Calculations on copper impurity at the CSL Σ3 (112)[1-10] symmetric tilt boundary in face-centred cubic rhodium (one solute atom per 0.71 nm²) with RPBE (remark: only its sign in r2SCAN was checked against measurements) yield a free-surface minus interface segregation energy per solute atom (Rice-Wang, negative = embrittling), with the most stable site on either fracture surface of -0.47 eV. Calculations on the gas-phase reaction WCl5 + cyclo[OSiH2OSiH2OSiH2] → W(OSiH2OSiH2OSiH2Cl)Cl4 (second reactant: a molecular model of a siloxane ring of three Si; surface modeled: silica) with r2SCAN-D4//ωB97X-D3(BJ) (remark: not checked against measurements; strong spin-orbit coupling is left out) yield an enthalpy of the doublet transition state relative to the separated reactants at 298 K of 38.7 kJ mol⁻¹. With r2SCAN-D4//ωB97X-D3(BJ), we obtain for the gas-phase dissociation AgCl(CNMe) → Ag(CNMe) + Cl (CNMe: methyl isocyanide) (remark: not checked against measurements) a bond strength (BDE, 0 K) of 4.59 eV. With r2SCAN+rVV10, we obtain for the reaction Hf(NEtMe)4 → C12H31HfN4* + H* (by C-H scission, on the surface's metal atoms; Hf(NEtMe)4 = tetrakis(ethylmethylamido)hafnium) on TiN (100), bare (1.16 nm² cell) (remark: not checked against measurements) a ΔE, separated reactants → adsorbed products of -2.44 eV. Calculations on a (111)-oriented rock-salt MgO/BeO superlattice (5 and 1 cation planes in turn, stress-free, space group C2/m, pseudocubic axes a ≤ b ≤ c) with DFT-PBEsol (remark: the same calculation in r2SCAN+rVV10 missed its lab check) yield a frequency of the soft mode polarized along a of 390 1/cm, a soft-mode frequency along the b axis of 390 1/cm, a soft-mode frequency (E ∥ c) of 248 1/cm, an a-axis soft-mode contribution normalized to the a-axis ionic dielectric constant of 0.18, a soft-mode fraction of the ionic dielectric tensor component ε_ion,bb of 0.21 and a relative contribution of the soft mode to the lattice dielectric constant along c of 0.17. With r2SCAN molecular dynamics, we obtain for a primary N recoil in trisilicon tetranitride (Si3N4) (β-Si3N4 structure, on a threefold axis, bonded to 3 Si, 182-atom cell at 0 K, kicked about 3° off [-1010], 50° from pointing at a bonded neighbour, on a line that passes 1.3 Å from the Si atom 1.1 Å ahead, one trajectory after a recoil of 14.3 eV) a primary knock-on atom (PKA) kinetic energy E_k at a simulation time of 28.04 fs of 0.71 eV, a primary knock-on atom (PKA) kinetic energy E_k at a simulation time of 41.48 fs of 0.10 eV, a primary knock-on atom (PKA) kinetic energy E_k at a simulation time of 59.02 fs of 0.09 eV, a primary knock-on atom (PKA) kinetic energy E_k at a simulation time of 87.09 fs of 0.07 eV, a primary knock-on atom (PKA) kinetic energy E_k at a simulation time of 132.04 fs of 0.43 eV and a primary knock-on atom (PKA) kinetic energy E_k at a simulation time of 195.2 fs of 0.09 eV. With DFT (r2SCAN), we obtain for In_Zr at the (0001) I2 stacking fault in zirconium (Zr) in P6_3/mmc, hexagonal (remark: not checked against measurements) a ΔE_seg (site adjacent to the fault plane, nearest position, negative = segregation favored) of -0.279 eV. Calculations on a C atom (in C2H6Al; bonded to 3 H and Al, and to Al of the surface) of reacted AlMe2Cl (split into C2H6Al (on Al and F) and Cl (on Al)) on AlN(0001), with three F for every four top Al atoms (coverage 1.00 per nm²) with r2SCAN on r2SCAN+rVV10 geometries (remark: the slab has an unscreened polarization field; other products may be lower) yield a Bader effective charge of carbon in the ground state of -1.18 e, a final-state Bader charge of C, including the core-hole charge of -1.63 e and a number of electrons gained by the adsorbate on core-hole formation from Bader analysis, which overestimates the charge transfer of 0.18. Calculations on the band of the wag of OH2 bonded to Ga (mixed with the bend of OH bonded to Ga; the lower in wavenumber of 2 such; one mode per cell) on GaN(0001), with OH on three in four of the top Ga atoms and H2O on the rest (1.0 nm² cell) with r2SCAN+rVV10 (remark: not checked against measurements; the slab has an unscreened polarization field) yield an I_IR per cell (E ⊥ surface) of 37 km/mol. With DFT (r2SCAN), we obtain for diffusion of the interstitial N along the Σ5 (310)[001] symmetric tilt grain boundary in L12 Al3Sc (remark: not checked against measurements) a migration energy barrier in the [001] direction of 1.15 eV, a migration energy barrier in the [1-30] direction of 1.82 eV, a lowest-direction migration energy relative to bulk of 0.09 eV and a migration barrier in the easiest direction minus the bulk's, plus the segregation energy of -1.09 eV. With ωB97M-V//ωB97X-D3(BJ), we obtain for the gas-phase dissociative electron attachment e⁻ + MoOCl(NMe2) → MoOCl⁻ + NMe2 (remark: not checked against measurements; a ground state's spin is unsure) a thermochemical threshold E_th(0 K) of 1.78 eV. With HSE06 (partly with r2SCAN force constants) + T-matrix and Boltzmann transport, we obtain for Ga on Zn's site in wurtzite ZnO in P63mc (charge +1, no free-carrier scattering, 1e20 defects/cm³) (remark: the same calculation in r2SCAN missed its lab check on dopants that give free carriers; the defect's scattering is probably a little low) a mean phonon-defect scattering rate at 1.5 THz (force-constant perturbation only) of 0.38 ns⁻¹, a mean phonon-defect scattering rate at 2 THz (force-constant perturbation only) of 1.1 ns⁻¹, a mean phonon-defect scattering rate at 3 THz (force-constant perturbation only) of 7.9 ns⁻¹ and a mean phonon-defect scattering rate at 4 THz (force-constant perturbation only) of 15 ns⁻¹.